DFT results

InGaZnO4 (amorphous, low density, 5.24 g/cm³), O atom (bonded to 2 Ga and 2 Zn; 2.96 Å from the defect) at interstitial H (charge -1; as H on metal; nearest metals In at 1.7 Å, Ga at 2.7 Å, Zn at 3.0 Å, Zn at 3.3 Å and Ga at 3.5 Å) | r2SCAN meta-GGA (remark: not checked against measurements; a learned potential made the glass; usually not the lowest form at this charge; without the cell's charged background, about 0.2 eV higher per unit of positive charge; with the core hole its sign may differ) | initial-state O 1s binding-energy shift (relative to its element's mean in the defect-free film): 0.35 eV | initial-state O 1s binding-energy shift (relative to the same atom without the defect): -0.01 eV